First-principles data

Task: estimate the DFT-PBEsol result for monoclinic As2 Ga4 N1 Sb1 (space group No. 6) (remark: doubtful: it includes the strain energy of another functional's geometry).
Answer: ΔEf -0.12 eV atom⁻¹